DFT results

According to ωB97M-V//ωB97X-D3(BJ), the gas-phase dissociation SiCl2(PMe3)⁻ (in loosely held pieces) → SiCl2⁻ + PMe3 (remark: not checked against measurements) has a 0 K dissociation energy of 0.32 eV. At the TASK on r2SCAN+rVV10 geometries level, a shorted capacitor of polar (Pca21) Hf0.5Zr0.5O2 (001) between W-ended WN(0001) electrodes (8 cation planes thick, ordered alloy, NiAs-type WN strained to fit the film, abrupt single-domain model, polarization counted from cubic fluorite) (remark: not checked against measurements; the electrode is strained by up to 7.2%; sensitive to spin) shows an out-of-plane electric field E_z inside the film (negative if antiparallel to P) of 0.9 MV/cm. At the r2SCAN+rVV10 level, Mn/Ir(100), single adatom at a close-packed step (remark: this method missed its lab check on metal adatoms) shows an energy change on adsorbing a free atom at the step's foot (negative if bound) of -5.139 eV. At the transition-state theory on HSE06-D3(BJ)//r2SCAN+rVV10 level, the reaction OH* + H2O2 → OOH* + H2O (surface group's replacement) on amorphous InGaZnO4 surface with 6.9 OH groups per square nanometer (cell area 1.16 nm²) (remark: not checked against measurements; a higher saddle may lie on the way; one patch of a glass that a learned potential made; the products lie above the transition state) shows a lg(r/s⁻¹) per vacant site for reaction from the gas phase at 200 °C and 1 Torr of 3.0, a lg(r/s⁻¹) per vacant site for reaction from the gas phase at 300 °C and 1 Torr of 2.4, a lg(r/s⁻¹) per vacant site for reaction from the gas phase at 400 °C and 1 Torr of 1.9, a base-10 log of the elementary-step rate constant, in s⁻¹, from the adsorbed initial state at 100 °C of 2.2, a base-10 log of the elementary-step rate constant, in s⁻¹, from the adsorbed initial state at 200 °C of 4.2 and a base-10 log of the elementary-step rate constant, in s⁻¹, from the adsorbed initial state at 300 °C of 5.5. According to rev-vdW-DF2, a bilayer of GaSe-type GaInS2 (S-In-Ga-S from the bottom) on HfSe2 sliding from AbC AbbA to AbC BccB stacking (registry given bottom first, anions in caps, strained to a shared lattice constant a) (remark: not checked against measurements) has a lattice parameter a of 3.734 Å, a change in the electrostatic potential offset (upper vacuum plateau minus lower) of -39.8 mV and an out-of-plane 2D switchable polarisation (magnitude of ΔP_z/2) of 0.176 pC/m. According to DFT-HSE06, a nitrogen–nitrogen defect pair (N(O)–N(O)) in zircon-type ZrSiO4 (energetically preferred configuration in each charge state) (remark: not checked against measurements) has a change in defect formation energy at -1.5% volumetric strain under hydrostatic deformation, charge state 0 of 33 meV, a change in defect formation energy at +1.5% volumetric strain under hydrostatic deformation, charge state 0 of -45 meV, a change in defect formation energy at -2% biaxial strain in the (001) plane for charge state 0 of -75 meV, a change in defect formation energy at +2% biaxial strain in the (001) plane for charge state 0 of 28 meV, a formation energy at -1% strain under [100] uniaxial stress relative to the unstrained crystal, charge state 0, energetically most favourable orientation of -43 meV and a formation energy at +1% strain under [100] uniaxial stress relative to the unstrained crystal, charge state 0, energetically most favourable orientation of -15 meV. At the transition-state theory on HSE06-D3(BJ)//r2SCAN+rVV10 level, the reaction Ta-N-H* + AlMe3 → Ta-N-AlMe2* + CH4 (next cycle's ligand exchange; following N-H* + TaCl5 → N-TaCl4* + HCl and then N-TaCl4* + NH3 → N-TaCl3(NH2)* + HCl and then N-TaCl3(NH2)* + NH3 → N-TaCl2(NH2)2* + HCl and then N-TaCl2(NH2)2* + NH3 → N-TaCl(NH2)3* + HCl and then N-TaCl(NH2)3* + NH3 → N-Ta(NH2)4* + HCl; the grafted Ta is bonded to one NH of the surface) on β-Si3N4(0001) with 6.0 NH2 and 6.0 NH per nm² (1.50 nm² cell) (remark: r2SCAN+rVV10 missed its lab check on barriers) shows a lg(r/s⁻¹) per vacant site for reaction from the gas phase at 400 °C and 1 Torr of 2.1. At the r2SCAN+rVV10 level, beryllium- and silicon-codoped wurtzite GaN, with 12.5% and 12.5% of cation sites occupied, respectively (0 GPa, one Ga36Be6Si6N48 quasirandom supercell, spatially uniform +P to −P switching through P6_3/mmc) shows a transition-state volume per cation of 20.93 Å^3, an axial ratio c/a of the saddle-point configuration of 1.462 and a calculated band-gap energy (at the transition state) of 1.90 eV. At the DD-RSH-CAM level, ruthenium on the germanium site in Ge4Se3S (P-1) (chemically ordered alloy, 2i lattice site, coordination shell of 1 S and 2 Se with mean radius 2.53 Å) (remark: a charge may not be stable) shows a lowest stable charge state of -2 e. At the rev-vdW-DF2//r2SCAN+rVV10 level, the etch step *InF + HF(g) → *InF-F + H (on 1 O) (HF splitting its H-F bond; once the site has reacted with 1 HF) on pristine bixbyite In2O3(111) (cell area 1.78 nm²) (remark: not checked against measurements) shows an energy of adsorption before reaction (negative = favourable) of -0.98 eV and an energy change on forming the product from the separated reactants of -1.00 eV. At the rev-vdW-DF2 level, CHOH* on N(CH3)2-precovered Mo(321), 3.6 N(CH3)2 nm⁻² (supercell area of 1.11 nm²) (remark: an adsorbed state may be short-lived) shows a d_min(C–Mo), adsorbate C to surface Mo of 2.11 Å, a d_min(H–Mo), adsorbate H to surface Mo of 2.06 Å, a d_min(O–Mo), adsorbate O to surface Mo of 2.36 Å, an intra-adsorbate C–H bond length of 1.15 Å, an intra-adsorbate C–O bond length of 1.44 Å and an intra-adsorbate O–H bond length of 1.00 Å. At the PBE0-D3(BJ)/SMD//B3LYP-D4 level, the oxidative attack of aqueous HO2⁻ on the Si–Ge bond of the SiH2(GeH3)–GeH3 cluster model of SiGe (no additional explicit water molecules, 1 M etchant, stepwise oxidation) (remark: this method missed its lab check; another path, with a much lower barrier, may be taken instead; with so few waters the barrier may be far off; ωB97M-V's barriers for Ge and SiGe are far above those from measured etch rates) shows a Gibbs energy of activation at 25 °C taken as the largest increase from the reactants or any preceding minimum of 30.7 kJ mol⁻¹ and a decadic logarithm of the Eyring–Polanyi rate per bond in s⁻¹ at 25 °C with etchant at 1 mol dm⁻³ of 7.4. At the DFT-PBEsol level, the band of the symmetric C-H stretch of CH3 bonded to N (one mode per cell) at the reacting site after the step SiMe3(NMe2) → SiMe3* + NMe2* on Ru(0001) with a (2×2) O adlayer at quarter-monolayer coverage in hcp hollows (1.0 nm² surface cell) (remark: the product may have lower forms) shows a ⟨d⟩ of the stretching bonds of 1.108 Å. At the DFT-HSE06 level, a fluorine–vacancy defect pair (F(O)–V(O)) in polar orthorhombic HfO2 (Pca2_1) (charge 0, spin 1/2, on the O site with 3 Hf at a mean 2.10 Å and the O site with 4 Hf at a mean 2.18 Å, about C1 symmetry, nucleus: Hf with 6 O at 2.06 to 2.22 Å, 3.25 Å from the atom with the most spin) (remark: the electron may be partly the host's own) shows a local spin population from Voronoi analysis of 0.113 electrons, an integrated p spin density inside the atomic PAW sphere of 0.002 electrons and an integrated d spin density inside the atomic PAW sphere of 0.076 electrons. At the HSE06 on r2SCAN geometries level, an O atom (bonded to 4 In; 3.64 Å from the defect) at interstitial H (charge -1; as a hydroxyl; nearest metals In at 2.6 Å, In at 3.0 Å, In at 3.0 Å, In at 3.3 Å and In at 3.3 Å) in amorphous In-Zn oxide (In:Zn = 5:1) (remark: such values missed their lab check; a learned potential made the glass; the structure isn't a minimum in HSE06; it may ionize in a larger cell; metals trap two of the electrons, and in HSE06 such forms are almost never as stable as charge +1; includes a lasting rearrangement of the glass) shows an oxygen-17 quadrupolar coupling C_Q of 1.30 MHz. At the r2SCAN+rVV10 level, a short-circuited Rh(111)/Hf0.5Zr0.5O2(111)/Rh(111) capacitor with the film in the ferroelectric Pca2_1 phase (6 cation planes thick, ordered alloy, fcc Rh strained to fit the film, abrupt single-domain model, polarization counted from cubic fluorite, with 1/2 O added for each outermost cation at its top interface, polarized away from the top interface) (remark: not checked against measurements) shows an out-of-plane polarization ratio P_mid-film/P_bulk of 83 %.